DFT results

We ran r2SCAN with HSE06's shift on non-crystalline Te50S20P15Si15 (remark: a learned potential made the glass) and found that its refractive index n at λ = 1550 nm is 3.552.